Calculated properties

Calculations on an O atom (bonded to 1 In and 2 Ga; 3.25 Å from the defect) at interstitial H (charge -1; as H on metal; nearest metals Ga at 1.5 Å, In at 2.3 Å, Ga at 2.3 Å, Ga at 3.5 Å and Ga at 3.5 Å) in amorphous oxide of In and Ga in the atomic ratio 1:5 with r2SCAN (remark: such values missed their lab check; a learned potential made the glass; usually not the lowest form at this charge; includes a lasting rearrangement of the glass) yield a ¹⁷O QCC (C_Q) of 6.90 MHz and a η (EFG) of 0.40.
With r2SCAN, we obtain for the recoil ejection of Ga from the surface of clean GaN(10-10) surface (Ga bound to the surface by 3 Ga-N bonds and 0.26 Å lower than the top atom of the slab, kicked 25° off the outward normal along a random unobstructed azimuth, 0.99 nm² lateral cell, 0 K) (remark: on a coarse k-mesh that may miss the band edges) a calculated pre-recoil slab bandgap of 1.92 eV.
Calculations on the reaction SiH3CH3* → CH3* + SiH3* on Si-terminated tetragonal MoSi2(112) precovered with 9.7 CO per nm² (1.24 nm² cell) with r2SCAN+rVV10//rev-vdW-DF2 (remark: the same calculation in rev-vdW-DF2 missed its lab check on clean surfaces' barriers; the layer has a lower arrangement that the search missed; the barrier may be too high, as the path starts above the reactants' lowest state; the surface itself rearranges; counts from the reactant's rearranged layer; the top may be too high, as its layer is in a higher form than the reactant's; may include a further rebuilding of the surface; the clean surface was searched harder than the layer; only an estimate, as no saddle converged) yield an ETS(covered) − ETS(clean), both relative to the gas phase of 1.55 eV.
With HISS, we obtain for the (V_O + Cl) complex near the SiO2/Si0.75Ge0.25(001) interface with Si0.75Ge0.25 coherently strained to Si (located in Si0.75Ge0.25, interface 1 at a distance of 0.3 Å) (remark: one site in one model; the same calculation in HSE06 missed its lab check) a defect transition level (+1/-1) above EV of Si0.75Ge0.25 of 1.14 eV.
With transition-state theory on HSE06-D3(BJ)//r2SCAN+rVV10 with a CCSD(T) cluster correction, we obtain for the etch step (*N)2(*NH)SiCl + H2O(g) → (*N)2(*NH)Si(OH) + HCl(g) (H2O replacing Cl) on β-phase Si3N4 (0001) surface functionalized with NH2 at 6.0 groups/nm² and NH at 6.0 groups/nm² (supercell cross-section 1.50 nm²) (remark: r2SCAN+rVV10 missed its lab check on barriers; the saddle may be that of another motion) a log10(r/s⁻¹) for barrier crossing per vacant site from the gas at 1 Torr and 25 °C of -23.3, a log10(r/s⁻¹) for barrier crossing per vacant site from the gas at 1 Torr and 250 °C of -11.8, a log10(r/s⁻¹) for barrier crossing per vacant site from the gas at 1 Torr and 600 °C of -5.5, a log10 of the rate constant in s⁻¹ for passage from the adsorbed state through the TS at 25 °C of -19.1, a log10 of the rate constant in s⁻¹ for passage from the adsorbed state through the TS at 250 °C of -5.3 and a log10 of the rate constant in s⁻¹ for passage from the adsorbed state through the TS at 600 °C of 2.1.
Calculations on a free-standing (110) film of 6 cation layers cut from rutile (P42/mnm) TiO2 (2×1 cell, bare, doped with 1 Ge for Ti per 38 Å² cell, dopants in the outermost cation layer) with r2SCAN on r2SCAN+rVV10 geometries (remark: the same calculation in r2SCAN+rVV10 missed its lab check) yield a ΔE_seg(Ge) relative to the middle of the film, < 0 if favorable of -0.067 eV per Ge.
With r2SCAN, we obtain for an In atom (bonded to 5 O; 3.92 Å from the defect) at interstitial H (charge -1; as a hydroxyl; nearest metals In at 2.6 Å, Zn at 2.6 Å, In at 2.7 Å, Ga at 2.8 Å and Ga at 3.0 Å) in a-InGaZnO (In:Ga:Zn = 3:2:1) (remark: such values missed their lab check, which had only other elements; a learned potential made the glass; it may ionize in a larger cell; metals trap two of the electrons, and in HSE06 such forms are almost never as stable as charge +1) an indium-115 quadrupolar coupling C_Q of -292 MHz and a η (EFG) of 0.57.
With PBEsol, we obtain for the band of the antisymmetric Hf-Cl stretch of Cl bonded to Hf (one mode per cell) at the reacting site after the step HfCl4 → HfCl3* + Cl* on bare monoclinic WO3(001) (1.1 nm² cell) (remark: not checked against measurements; the product may have lower forms) an infrared band strength per cell for out-of-plane polarisation of 5.5 km/mol.
Calculations on MoI4 adsorbed on Mo(110) precovered with 10.7 H per nm² (1.12 nm² cell) with rev-vdW-DF2 (remark: it may split as it lands) yield a q_Bader(ads) of -0.84 e, an adsorption-induced work function shift Δφ of -0.03 eV and a highest harmonic wavenumber of the adsorbate of 216 cm-1.
Calculations on Sr on Hf's site next to Ti on Hf's site in monoclinic HfO2 [P21/c] (in its lowest form at each charge) with r2SCAN (remark: the pair may not be bound; not checked against measurements) yield a (3-/2-) CTL above the VBM of 3.95 eV, a pressure coefficient of ε(-2/-3) − EV of 22 meV/GPa and a pressure coefficient of EC − ε(-2/-3) of -16 meV/GPa.
With transition-state theory on HSE06-D3(BJ)//r2SCAN+rVV10 with a ωB97M-V cluster correction, we obtain for the reaction O-H* + InMe3 → O-InMe2* + CH4 (first ligand exchange) on dried amorphous SiO2, with strained, exposed Si and 1.4 free OH per nm² (1.45 nm² cell) (remark: r2SCAN+rVV10 missed its lab check on barriers; may bind too strongly, as part of the slab is held; one patch of a glass that a learned potential made) a lg(k/s⁻¹) for passage over the barrier from the adsorbed state at 100 °C of 4.6, a lg(k/s⁻¹) for passage over the barrier from the adsorbed state at 200 °C of 6.2, a lg(k/s⁻¹) for passage over the barrier from the adsorbed state at 300 °C of 7.2 and a lg(k/s⁻¹) for passage over the barrier from the adsorbed state at 400 °C of 7.9.
Calculations on the aqueous cleavage of the Si-O bond of Si(CH2NH2)(OH)2-OSiH3 (a cluster model of a low-k film or a silane's monolayer) by water (helped by H3PO4) (3 further explicit waters, etchant at 1 mol/L, associative path) with r2SCAN-D4/SMD//B3LYP-D4 (remark: this method missed its lab check) yield a G_rel of the reactant complex (RC) at 25 °C, with the infinitely separated reactants set to zero of -41.2 kJ/mol, a Gibbs free energy of the first transition state (Si-O bond formation) relative to the separated reactants at 25 °C of -0.4 kJ/mol, a relative free energy ΔG of the adduct IM1 at 25 °C (separated reactants taken as zero) of -3.4 kJ/mol, a relative Gibbs energy of TS2 (hydrogen transfer, 25 °C, separated reactants as zero) of 4.0 kJ/mol, a Gibbs free energy of the second intermediate (adduct) relative to the separated reactants at 25 °C of 3.2 kJ/mol and a relative Gibbs energy of TS3 (Si-O scission and H transfer, 25 °C, separated reactants = 0) of 8.2 kJ/mol.
With binary-encounter-Bethe (BEB) theory on G0W0 levels//ωB97X-D3(BJ), we obtain for gaseous HfI4 (name: hafnium tetraiodide) (remark: not checked against measurements) a rate coefficient for ionization by electron impact (Maxwell–Boltzmann distribution, k_BT_e = 2 eV) of 1.3e-15 m³/s, a rate coefficient for ionization by electron impact (Maxwell–Boltzmann distribution, k_BT_e = 3 eV) of 9.9e-15 m³/s, a rate coefficient for ionization by electron impact (Maxwell–Boltzmann distribution, k_BT_e = 5 eV) of 5.6e-14 m³/s and a rate coefficient for ionization by electron impact (Maxwell–Boltzmann distribution, k_BT_e = 10 eV) of 2.4e-13 m³/s.
With rev-vdW-DF2//r2SCAN+rVV10, we obtain for the ligand transfer F* + HCl → Cl* + HF, which hands Cl to a top Al atom (originally bonded to 5 F) on α-AlF3(01-12), five-coordinated site (1.92 nm^2 surface supercell) (remark: not checked against measurements; the ligand ends on another atom) an energy of the separated products relative to the separated reactants of 0.34 eV.
With binary-encounter-Bethe (BEB) theory on Hartree-Fock orbitals with an ωB97M-V threshold, we obtain for gaseous InH2(OMe) (name: dihydrido(methoxo)indium) (remark: not checked against measurements) a rate coefficient for ionization by electron impact (Maxwell–Boltzmann distribution, k_BT_e = 2 eV) of 2.2e-16 m³/s and a rate coefficient for ionization by electron impact (Maxwell–Boltzmann distribution, k_BT_e = 3 eV) of 1.8e-15 m³/s.
Calculations on Al_{Sn} in rutile tin dioxide [P42/mnm] (total magnetic moment 2 μB for q = +1 and 1 μB for q = 0) with HISS (remark: from an extrapolated curve; such barriers missed their lab check, and real ones can be far lower) yield a classical electron capture barrier at charge +1 from the configuration coordinate diagram of 0.47 eV.